DFT results

We ran rev-vdW-DF2 on In_{Ga} in rhombohedral Ga1 Ru4 Zr3 [R-3m, no. 166] (sublattice concentration 1/4) and found that its density of states N(E) averaged over approximately E_F ± 0.4 eV is 0.406 states/eV per atom. When rhombohedral Au1 Pt3 [R-3m, no. 166] is calculated with DFT-HSE06, the density of states N(E) averaged over approximately E_F ± 0.4 eV is 0.824 states/eV per atom. When V_{Pd} (q = 0) (site 3 of 3) in tetragonal As3 Ge1 La2 Pd4 [P-4m2, no. 115] (30-atom simulation cell) is calculated with DFT-PBEsol, the density of states N(E) averaged over approximately E_F ± 0.4 eV is 0.467 states/eV per atom. We ran r²SCAN+SOC on tetragonal Ir3 Zn1 [I4/mmm, no. 139] and found that its density of states N(E) averaged over approximately E_F ± 0.4 eV is 0.601 states/eV per atom. We ran DFT-r2SCAN on monoclinic As1 Se5 Y6 [C2/m, no. 12] and found that its density of states N(E) averaged over approximately E_F ± 0.4 eV is 0.437 states/eV per atom. We ran DFT-PBEsol on Os substituting for Fe in Sc3Fe2Co7 [R-3m] (1 in 6) and found that its density of states N(E) averaged over approximately E_F ± 0.4 eV is 1.257 states/eV per atom, its spin polarization near E_F is -28.95 %, its M_tot per cell is 25.56 μ_B and its maximum local spin moment is 2.214 μ_B. We ran r²SCAN+SOC on a neutral La vacancy (next to 6 Te) in La4PoTe3 [Pm-3m] (32-atom cell) and found that its density of states N(E) averaged over approximately E_F ± 0.4 eV is 0.653 states/eV per atom. When trigonal Al2 Co1 Cu1 Ni1 [P3m1, no. 156] is calculated with DFT (LDA), the density of states N(E) averaged over approximately E_F ± 0.4 eV is 0.592 states/eV per atom. When tetragonal Ag1 Ga3 La2 Pt4 [P-4m2, no. 115] is calculated with optB88-vdW, the density of states N(E) averaged over approximately E_F ± 0.4 eV is 0.538 states/eV per atom. We ran r²SCAN+SOC on Rh4CuAl3 [Pmmm] and found that its density of states N(E) averaged over approximately E_F ± 0.4 eV is 0.387 states/eV per atom. We ran HSEsol on monoclinic Au8 Ca1 Pd4 [C2/m, no. 12] and found that its density of states N(E) averaged over approximately E_F ± 0.4 eV is 0.258 states/eV per atom. We ran BEEF-vdW on TiTaCo2Al2Ni2 [Cm] and found that its density of states N(E) averaged over approximately E_F ± 0.4 eV is 0.670 states/eV per atom.